Calculated properties

Q: What does PBEsol give for trigonal Co3Pt2Ni [P3m1]?
A: The total magnetic moment per atom is 1.1 μB per atom.

Q: What does HSE06 give for Sn2Si4C3Ge3 [Pmm2] (+2% biaxial strain in the (010) plane, other dimensions held)?
A: The calculated lowest direct bandgap is 0.557 eV.

Q: What does TASK give for tetragonal Al4PBiSb2 [I-42m]?
A: The me* is 0.28 m_e.

Q: What does PBEsol give for tetragonal In4Ga3AlAs8 [P-4m2]?
A: The cell volume per atom is 25 Å³ per atom.